Calculations on the reaction MoOI2* → MoI2* + O* on Mo(321) with rev-vdW-DF2 (remark: the barrier may be far too high, as the path may not begin at the reactant's lowest pose) yield a d<sub>TS</sub>(Mo-O), breaking bond of 2.61 angstrom, a modulus of the imaginary harmonic frequency of the transition structure on a rigid slab of 128 cm⁻¹, a net Bader charge of the adsorbate at the transition state of -1.56 e and an E<sub>ZPE</sub>(TS) − E<sub>ZPE</sub>(IS) of -0.02 eV.